a vacancy on the Si site near the interface of the HfO₂/SiO₂ layers on Si(110) (2.7 Å into the Si from interface 4, the lower (110) face of Si against SiO2, at a site bonded to 4 Si) was studied in r2SCAN meta-GGA (remark: one site in one model; one charge is only metastable; the same calculation in HSE06 missed its lab check), where its -1/-2 CTL with respect to the VBM of Si equals 0.87 eV.
Within HSE06 hybrid DFT, interstitial H near the interface of Si3N4 on Si(001) (1.5 Å into the amorphous Si3N4 from interface 2, bonded to 1 N at charge +1, bonded to 1 Si at charge -1) (remark: one site in one model; a metastable level; the H stays a proton, with its electrons on the stack's own atoms; its depth differs with its charge; this method missed its lab check) is found to have a 0/-1 CTL with respect to the VBM of Si of 0.68 eV, a trap depth below the Si conduction band, 0/-1 transition of 0.44 eV, a thermodynamic transition level ε(0/-1) relative to the valence band maximum of amorphous Si₃N₄ of 2.15 eV and an energy from the 0/-1 transition level up to the amorphous Si₃N₄ CBM of 2.30 eV.
Within TASK, an ordinary Si–Si bond with additional Cl in the vicinity of the interface of SiO₂ with (001) silicon (model 2) (1.9 angstroms inside the silicon from interface 1) (remark: one site in one model; the defect moves or rebonds away from this site; includes a wider rearrangement of the stack; its rebonding leaves an atom further out short of a bond; the same calculation in HSE06 missed its lab check) is found to have a +1/0 CTL with respect to the VBM of Si of 0.40 eV.